Calculated properties

formula	symmetry	case	functional	nearest-neighbour B–Al distance, charge state -1 [Å]	B displacement from the ideal lattice site, charge state -1 [Å]	nearest-neighbour B–Al distance, charge state -2 [Å]	B displacement from the ideal lattice site, charge state -2 [Å]	nearest-neighbour B–Al distance, charge state -3 [Å]	B displacement from the ideal lattice site, charge state -3 [Å]
rhombohedral LaAlO3	R-3c	B on O's site	DD-RSH-CAM	2.04	0.02	2.02	0.04	1.99	0.02